Si(001)-2×1 with all other surface sites capped by H, band of the umbrella of GeH3 bonded to Ge (one mode per cell) at the reacting site after the step GeH4(g) → GeH3* + H* (at the two atoms of one dimer (bare Ge and bare Ge)), 2.4 nm² cell by r2SCAN+rVV10 (remark: not checked against measurements; this method's intensities are noisy on Si and Ge, and weak ones by twofold or more; the product may have lower forms) -> absolute IR intensity A per cell (E-field perpendicular to the surface) 100 km/mol
amorphous SiO2 with 4.1 OH per nm², band of the bend of CH bonded to two C (the 3rd highest in wavenumber of 6 such; 2 modes per cell) at the reacting site after the step O-H* + SiPh(OMe)3 → O-SiPh(OMe)2* + MeOH, 1.5 nm² cell by rev-vdW-DF2 (remark: not checked against measurements; one small patch, and a learned potential made the glass; the product may have lower forms) -> absolute IR intensity A per cell (E-field perpendicular to the surface) 0.0 km/mol